Calculated properties

Cd2Zn2TeSe3 (C2) by r2SCAN+rVV10 and r2SCAN → frequency of the strongest Raman-active phonon 61 cm⁻¹, strongest Raman peak area as % of total spectral area 35, Raman scattering efficiency of the most intense mode 290 ×10⁻⁹ per cm per sr, combined scattering efficiency of all Raman-active modes 820 ×10⁻⁹ per cm per sr, orientationally averaged clamped-ion permittivity 6.86
NiAs-type NiTe (P63/mmc, #194) by r2SCAN → frequency of the strongest Raman-active phonon 120 cm⁻¹
pyrochlore Ca2Ta2O7 by r2SCAN → frequency of the strongest Raman-active phonon 518 cm⁻¹, strongest Raman peak area as % of total spectral area 54, Raman scattering efficiency of the most intense mode 170 ×10⁻⁹ per cm per sr, combined scattering efficiency of all Raman-active modes 310 ×10⁻⁹ per cm per sr, orientationally averaged clamped-ion permittivity 4.48
Cu2ZnSiS4 (Pc) by r2SCAN → frequency of the strongest Raman-active phonon 385 cm⁻¹, strongest Raman peak area as % of total spectral area 26, Raman scattering efficiency of the most intense mode 1000 ×10⁻⁹ per cm per sr, combined scattering efficiency of all Raman-active modes 3900 ×10⁻⁹ per cm per sr, orientationally averaged clamped-ion permittivity 6.74